First-principles data

Sb5AlN3P3 in No. 156, in the In5AlN3P3 lattice / LAK / density of states N(E) averaged over approximately E_F ± 0.4 eV 0.325 states/eV per atom
Ti2CoAl8 in No. 123, in the Zr2CoAl8 lattice / r2SCAN meta-GGA / density of states N(E) averaged over approximately E_F ± 0.4 eV 0.464 states/eV per atom
Ti2V3Fe in No. 166 / MS1 / density of states N(E) averaged over approximately E_F ± 0.4 eV 1.021 states/eV per atom
CNb2 in No. 164 / vdW-DF-cx / density of states N(E) averaged over approximately E_F ± 0.4 eV 0.526 states/eV per atom
NiAlIn in No. 216 / r2SCAN meta-GGA (remark: doubtful) / density of states N(E) averaged over approximately E_F ± 0.4 eV 0.385 states/eV per atom
VTaNbC3 in No. 99 / AM05 / density of states N(E) averaged over approximately E_F ± 0.4 eV 0.453 states/eV per atom
MgIn2 in Cmmm / HSE06 hybrid DFT / density of states N(E) averaged over approximately E_F ± 0.4 eV 0.382 states/eV per atom
Co6ZnGaPb4 in No. 191 / GAM / density of states N(E) averaged over approximately E_F ± 0.4 eV 1.226 states/eV per atom / spin polarisation of the electronic states near the Fermi level -69.34 % / maximum spin magnetic moment on a single atom 1.641 Bohr magnetons
WNb5C6 in No. 187 / optB88-vdW / density of states N(E) averaged over approximately E_F ± 0.4 eV 0.705 states/eV per atom
TaSe2 in P-6m2, -1% biaxial strain in the (0001) plane / rVV10 / density of states N(E) averaged over approximately E_F ± 0.4 eV 0.678 states/eV per atom / energy difference ΔE with respect to the unstrained lattice 2.728 meV atom⁻¹ / average in-plane stress (σ_xx + σ_yy)/2 (tensile > 0) -1.998 GPa
Ti2CoGa3 in P4/mmm / SOGGA / density of states N(E) averaged over approximately E_F ± 0.4 eV 0.726 states/eV per atom / spin polarisation of the electronic states near the Fermi level -4.60 % / maximum spin magnetic moment on a single atom 0.372 Bohr magnetons
Hf8AlPb3 in P422 / r2SCAN meta-GGA / density of states N(E) averaged over approximately E_F ± 0.4 eV 0.527 states/eV per atom / highest phonon frequency at q = 0 for the cell used in the calculation 328.1 cm-1
FeN in No. 139 / HSE03 / density of states N(E) averaged over approximately E_F ± 0.4 eV 0.265 states/eV per atom / highest phonon frequency at q = 0 for the cell used in the calculation 518.1 cm-1 / maximum spin magnetic moment on a single atom 3.978 Bohr magnetons
HfWN2 in No. 187 / AM05 / density of states N(E) averaged over approximately E_F ± 0.4 eV 0.410 states/eV per atom
Y6Ge3SeS2 in No. 12 / HISS / density of states N(E) averaged over approximately E_F ± 0.4 eV 0.140 states/eV per atom / mixing enthalpy with respect to R-3m Y2GeSe and R-3m Y2GeS 3.590 meV atom⁻¹
Co4Ni2Pt3 in C2/m / HSE06 hybrid DFT / density of states N(E) averaged over approximately E_F ± 0.4 eV 0.362 states/eV per atom / spin polarisation of the electronic states near the Fermi level -24.25 % / maximum spin magnetic moment on a single atom 2.224 Bohr magnetons